Calculated properties

[DFT-PBEsol] Pt (Fm-3m), Hf on Pt's site at the 1/2⟨110⟩ edge dislocation, Burgers vector 1/2⟨110⟩, line along ⟨112⟩, glide plane (111), one defect per 9.6 Å of line: nearest-neighbor distance of Hf in the bulk = 2.76 Å, Löwdin atomic charge on Hf (bulk) = 0.01 e